| compound | system | functional | remark | charge state at the electrode's Fermi level [e] | number of Bader electrons that the electrode gains from the defect | Bader charge of the H atom [e] |
|---|---|---|---|---|---|---|
| interstitial hydrogen in a monoclinic HfO2(010) stack between TiN(001) electrodes, enriched by 7.5 O per nm² | at a distance of 10.9 Å from the surface atomic plane of the electrode at interface 1, within monoclinic HfO2, areal concentration 9.4×10¹³ cm⁻² | LAK | one site in one model | 1 | 0.37 | 0.59 |